DFT results

With r2SCAN+D3(BJ)-ATM, we obtain for trigonal TiZrHfBa3O9 in P3m1, trigonal an electron effective mass of 0.72 m_e.

With LDA, we obtain for Pb5Se4Te in R3m an electron effective mass of 0.55 m_e.

Calculations on tetragonal ordered AlP0.25As0.75 in I-42m, tetragonal with r2SCAN yield an electron effective mass of 0.31 m_e.

Calculations on rhombohedral CdSrNBr in R-3m, rhombohedral with TASK yield an electron effective mass of 0.28 m_e.

With r2SCAN+D3(BJ), we obtain for monoclinic AsSeCl in P21/m, monoclinic an electron effective mass of 0.57 m_e.

With AM05+U, we obtain for monoclinic CdCu2SiS2Te2 in C2, monoclinic an electron effective mass of 0.13 m_e.

Calculations on monoclinic Al2Au2SSe3 in C2, monoclinic with r2SCAN yield an electron effective mass of 0.34 m_e.

With LDA, we obtain for trigonal cadmium zinc sulfide CdZn2S3 in P3m1, trigonal (ε_biax = +2.4% in the (11-20) plane, all other strains zero) an electron effective mass of 0.14 m_e.

With r2SCAN, we obtain for CuCNTe in P63mc an electron effective mass of 0.67 m_e.

Calculations on tetragonal Al2BeSiN4 in I-42m, tetragonal with PBEsol yield an electron effective mass of 0.37 m_e.

With r2SCAN, we obtain for trigonal CdLiSBr in P3m1, trigonal an electron effective mass of 0.23 m_e.

With PBEsol, we obtain for tetragonal ordered Mg0.5Zn0.5Se in I-42d, tetragonal an electron effective mass of 0.14 m_e.